GeSiO4 [Pmmm], neutral O vacancy (next to 3 Si), 48-atom cell
functional: DD-RSH-CAM
calculated maximum gap around the Fermi energy: 4.551 eV
calculated occupied-unoccupied gap: 4.551 eV

TiV2N [P4/nmm], (100) surface, 7.5 Å film
functional: GGA-PBEsol
specific surface energy: 3.0 J m-2

orthorhombic SrCuO2, indium-for-copper substitution, site fraction 1/8
functional: HSE
density of states within about 0.4 eV of the Fermi energy: 0.146 states/eV per atom

Nb6WMo5 [Immm], (001) surface, 6.8 Å film
functional: LDA
density of states within about 0.2 eV of the Fermi energy: 1.219 states/eV per atom

La3NiSi3 [Imm2, #44], (010)-oriented surface, 10.8 Å slab
functional: GGA-PBEsol
specific surface energy: 1.4 J m-2

K2AuIBr4 [C2/m]
functional: HSE
E_mix (ref. K2AuI5 and K2AuBr5, both C2/m): 10.72 meV atom⁻¹

MgZr2Pt2 [P4/mbm, #127], neutral missing zirconium atom, supercell of 30 atoms
functional: HSE
density of states within about 0.4 eV of the Fermi energy: 0.578 states/eV per atom

Y2GeCl2 [R-3m, #166], 2D form, 1 ML
functional: vdW-DF
calculated band gap: 0.3 eV

Ba2Ag3In4Ga [P-4m2]
functional: optB88-vdW
density of states within about 0.4 eV of the Fermi energy: 0.576 states/eV per atom

Zr2Sn3Se10 [C2/m], neutral H interstitial, 30-atom cell, from the pure elements
functional: SG4
remark: doubtful: it includes the strain energy of another functional's geometry
E_f: 0.4 eV

MnNiSn [P6_3/mmc, #194], (10-10)-oriented surface, 11.2 Å slab
functional: GGA-PBEsol
net magnetization: 1.2 μB per atom

CsMg2Zn2As3 [P-4m2, #115], neutral missing arsenic atom (4-fold site), supercell of 32 atoms
functional: r²SCAN
remark: doubtful
net spin magnetic moment per cell: 0.333 μB
largest on-site spin moment: 0.042 μB